DFT results

Y5HfN6 (C2/m), at 10 GPa
functional: HSE
theoretical electronic band gap: 0.00 eV

PbHgSe (P4/nmm)
functional: WC
formation energy from the elements: -0.33 eV per atom

ZnP2 (Pna21), at 20 GPa
functional: HSE
distance from phosphorus to the furthest atom in its first coordination sphere: 2.263 Å
volumetric strain: -16.59 %

AlSr2BaO4F (I4/mcm), -0.8% biaxial strain in the (110) plane
functional: r²SCAN
cell volume per atom: 14.7 Å³/atom

BiIn2S4 (Imma), +4.5% uniaxial strain along [010], other dimensions held
functional: r²SCAN
average nearest-neighbor distance: 2.692 Å
minimum distance from S to its nearest neighbors: 2.633 Å
distance from sulfur to the furthest atom in its first coordination sphere: 2.862 Å

Ta8Mg (I4/mmm)
functional: r²SCAN
cell volume per atom: 18.3 Å³/atom

Mo2PbCaO8 (I-4)
functional: r²SCAN
cell volume per atom: 14.0 Å³/atom

BiO2 (C2/c), +3% biaxial strain in the (100) plane, other dimensions held
functional: MACE-MPA-0 (machine-learned potential)
strain energy: 14.26 meV atom⁻¹
direction-averaged in-plane stress σ_ip (positive for tension): 4.436 GPa